{"compound": "SiBCN (amorphous, 8 at% H, model formula Si₂₈B₂₄N₅₄C₈H₁₀)", "system": "one CO molecule, at one cell's bottleneck, in a ring of 8 Si, 3 B and 11 N atoms, centred 2 Å from the nearest atom of the undisturbed glass, closest contact O to H 2.20 Å", "method": "PBE0-D3(BJ) on r²SCAN+rVV10 geometries", "remark": "not checked against measurements; the glass is a bond-switching model; for the intact gas, which may also react with the glass; counted from a lower form of the glass", "diffusion barrier (highest point on the lowest-barrier path through the glass, relative to the lowest-energy site) [eV]": 1.50}